First-principles data

gas-phase reaction GeCl3(Me-amd) → GeCl3 + Me-amd, Me-amd: N,N'-dimethylacetamidinato / a collision-limit estimate on CCSD(T)//PBE0-D3(BJ) (remark: not checked against measurements; the program warned about an electronic state) / log10 of the upper-bound first-order rate constant (s⁻¹) in the high-pressure limit at 200 °C -18.5 / log10 of the upper-bound first-order rate constant (s⁻¹) in the high-pressure limit at 300 °C -11.8 / log10 of the upper-bound first-order rate constant (s⁻¹) in the high-pressure limit at 400 °C -7.0
gas-phase reaction Ti(MeCp)F3 → Ti(MeCp)F2 + F / a collision-limit estimate on ωB97M(2)//PBE0-D3(BJ) (remark: not checked against measurements) / log10 of the upper-bound first-order rate constant (s⁻¹) in the high-pressure limit at 200 °C -39.8 / log10 of the upper-bound first-order rate constant (s⁻¹) in the high-pressure limit at 300 °C -29.8 / log10 of the upper-bound first-order rate constant (s⁻¹) in the high-pressure limit at 400 °C -22.8
gas-phase reaction [ZnHI]2 → 2 ZnHI / a collision-limit estimate on r2SCAN-D4//PBE0-D3(BJ) (remark: not checked against measurements) / log10 of the upper-bound first-order rate constant (s⁻¹) in the high-pressure limit at 200 °C 9.2 / log10 of the upper-bound first-order rate constant (s⁻¹) in the high-pressure limit at 300 °C 10.5 / log10 of the upper-bound first-order rate constant (s⁻¹) in the high-pressure limit at 400 °C 11.4
the gas-phase reaction Hf(NMe2)3(OMe) → Hf(NMe2)3 + OMe / a collision-limit estimate on CCSD(T)//PBE0-D3(BJ) (remark: not checked against measurements) / log10 of the upper-bound first-order rate constant (s⁻¹) in the high-pressure limit at 200 °C -38.2 / log10 of the upper-bound first-order rate constant (s⁻¹) in the high-pressure limit at 300 °C -28.3 / log10 of the upper-bound first-order rate constant (s⁻¹) in the high-pressure limit at 400 °C -21.3
the gas-phase reaction [ZnCl2]2 → 2 ZnCl2 / a collision-limit estimate on CCSD(T)//PBE0-D3(BJ) (remark: not checked against measurements) / log10 of the upper-bound first-order rate constant (s⁻¹) in the high-pressure limit at 200 °C 6.6 / log10 of the upper-bound first-order rate constant (s⁻¹) in the high-pressure limit at 300 °C 8.3 / log10 of the upper-bound first-order rate constant (s⁻¹) in the high-pressure limit at 400 °C 9.6
gas-phase reaction GeH3(NEt2) → GeH2(NEt2) + H / a collision-limit estimate on ωB97M-V//PBE0-D3(BJ) (remark: not checked against measurements) / log10 of the upper-bound first-order rate constant (s⁻¹) in the high-pressure limit at 200 °C -19.5 / log10 of the upper-bound first-order rate constant (s⁻¹) in the high-pressure limit at 300 °C -13.2 / log10 of the upper-bound first-order rate constant (s⁻¹) in the high-pressure limit at 400 °C -8.7
gas-phase reaction RuCpMe(CO)2 → RuMe(CO)2 + Cp / a collision-limit estimate on r2SCAN-D4//PBE0-D3(BJ) (remark: not checked against measurements) / log10 of the upper-bound first-order rate constant (s⁻¹) in the high-pressure limit at 200 °C -22.6 / log10 of the upper-bound first-order rate constant (s⁻¹) in the high-pressure limit at 300 °C -15.0 / log10 of the upper-bound first-order rate constant (s⁻¹) in the high-pressure limit at 400 °C -9.6
gas-phase reaction Se(iBu)Cl → SeCl + iBu / a collision-limit estimate on PBE0-D3(BJ) (remark: not checked against measurements) / log10 of the upper-bound first-order rate constant (s⁻¹) in the high-pressure limit at 200 °C -9.4 / log10 of the upper-bound first-order rate constant (s⁻¹) in the high-pressure limit at 300 °C -4.4 / log10 of the upper-bound first-order rate constant (s⁻¹) in the high-pressure limit at 400 °C -0.9
gas-phase reaction Ta(OMe)5 → Ta(OMe)4 + OMe / a collision-limit estimate on PBE0-D3(BJ) (remark: not checked against measurements) / log10 of the upper-bound first-order rate constant (s⁻¹) in the high-pressure limit at 200 °C -25.2 / log10 of the upper-bound first-order rate constant (s⁻¹) in the high-pressure limit at 300 °C -17.4 / log10 of the upper-bound first-order rate constant (s⁻¹) in the high-pressure limit at 400 °C -12.0
gas-phase reaction MnCp(CO)2(SMe2) → MnCp(CO)(SMe2) + CO / a collision-limit estimate on ωB97M(2)//PBE0-D3(BJ) (remark: not checked against measurements; far from the other functionals) / log10 of the upper-bound first-order rate constant (s⁻¹) in the high-pressure limit at 200 °C -11.9 / log10 of the upper-bound first-order rate constant (s⁻¹) in the high-pressure limit at 300 °C -6.5 / log10 of the upper-bound first-order rate constant (s⁻¹) in the high-pressure limit at 400 °C -2.6
gas-phase reaction [GaMe2(SMe)]2 → 2 GaMe2(SMe) / a collision-limit estimate on r2SCAN-D4//PBE0-D3(BJ) (remark: not checked against measurements) / log10 of the upper-bound first-order rate constant (s⁻¹) in the high-pressure limit at 200 °C 4.6 / log10 of the upper-bound first-order rate constant (s⁻¹) in the high-pressure limit at 300 °C 7.2 / log10 of the upper-bound first-order rate constant (s⁻¹) in the high-pressure limit at 400 °C 9.0
gas-phase reaction InBr3(NH3) → InBr3 + NH3 / a collision-limit estimate on PBE0-D3(BJ) (remark: not checked against measurements) / log10 of the upper-bound first-order rate constant (s⁻¹) in the high-pressure limit at 200 °C 4.8 / log10 of the upper-bound first-order rate constant (s⁻¹) in the high-pressure limit at 300 °C 7.0 / log10 of the upper-bound first-order rate constant (s⁻¹) in the high-pressure limit at 400 °C 8.5